r2SCAN+rVV10//rev-vdW-DF2 predicts that CHNH2(a) → NH2(a) + CH(a) on the (110) face of CsCl-prototype RuSi terminated by both Ru and Si (remark: not checked against measurements) has a ΔE of reaction with adsorbates at infinite separation of 0.00 eV. optB88-vdW//rev-vdW-DF2 gives the reaction Ru(CH2CHCH2)* → Ru* + CH2CHCH2* on Ru(0001) (remark: this method puts whole depositions too far uphill) a ΔE of reaction with adsorbates at infinite separation of 0.10 eV. rev-vdW-DF2 gives ring cleavage of cyclo[C(CH)CCCHCH](a) to give CHCCHCHCC(a) on PtSi (Si-terminated (011) surface, cell edges b < a < c) (remark: not checked against measurements) a ΔE of reaction with adsorbates at infinite separation of 0.68 eV. rev-vdW-DF2//r2SCAN+rVV10 gives the reaction Mo(MeCp)(CO)2(NO) → O* + C8H7MoNO2* (Mo(MeCp)(CO)2(NO) = dicarbonyl(methylcyclopentadienyl)(nitrosyl)molybdenum) on bare TiN(100) (1.16 nm² cell) (remark: not checked against measurements) a ΔE_rxn (separated reactants → adsorbed products, surface annealed) of -3.53 eV.